{"formula": "NbAsSe5", "case": "2D slab", "xc": "DFT-LDA", "D(E) averaged from about 0.4 eV below to about 0.4 eV above E_F [states/eV per atom]": 0.354}
{"formula": "Mo3W", "sg": "Pm-3n, #223", "case": "point defect v_Mo⁰, 32-atom simulation cell", "xc": "r2SCAN meta-GGA", "D(E) averaged from about 0.4 eV below to about 0.4 eV above E_F [states/eV per atom]": 0.621}
{"formula": "Ti3Si", "sg": "Cmcm", "xc": "OFR2", "D(E) averaged from about 0.4 eV below to about 0.4 eV above E_F [states/eV per atom]": 0.976}
{"formula": "Pd", "sg": "Fm-3m", "xc": "WC", "D(E) averaged from about 0.4 eV below to about 0.4 eV above E_F [states/eV per atom]": 1.802}
{"formula": "Cu2AgAlNi12", "sg": "P-1, #2", "xc": "r2SCAN meta-GGA", "D(E) averaged from about 0.4 eV below to about 0.4 eV above E_F [states/eV per atom]": 0.944, "DOS spin polarization near E_F [%]": -62.42, "maximum site-projected spin moment [Bohr magnetons]": 0.694, "mixing enthalpy with respect to C2/m Ni6AgCu and C2/m Ni6AlCu [meV/atom]": 3.810}
{"formula": "Pd6PtRh", "sg": "P4/mmm, #123", "case": "point defect v_Rh⁰, 32-atom simulation cell", "xc": "DFT (PBEsol)", "D(E) averaged from about 0.4 eV below to about 0.4 eV above E_F [states/eV per atom]": 1.672}
{"formula": "La8AsSe4S3", "sg": "R-3m, #166", "case": "point defect v_La⁰ (next to 3 S and 3 Se), 32-atom simulation cell", "xc": "r2SCAN meta-GGA", "D(E) averaged from about 0.4 eV below to about 0.4 eV above E_F [states/eV per atom]": 0.476}
{"formula": "AlFe3", "sg": "I4/mmm, #139", "case": "point defect Ga_Al, 1-in-8 replacement", "xc": "r2SCAN meta-GGA", "D(E) averaged from about 0.4 eV below to about 0.4 eV above E_F [states/eV per atom]": 0.716, "DOS spin polarization near E_F [%]": -47.24, "net spin magnetization integrated over the cell [Bohr magnetons]": 55.27, "maximum site-projected spin moment [Bohr magnetons]": 2.533}